Simulation summary

At the GFN1-xTB (tight binding) level, Bi3Te2Se (P3m1) shows a bulk modulus of 63 GPa.